First-principles data

HSE06 gives cubic Cu3RhAl4 (Im-3m, No. 229) (remark: doubtful: the cell and its end members may not have kept one structure) a ΔE_mix vs. Pm-3m RhAl and Pm-3m CuAl of -64.12 meV per atom.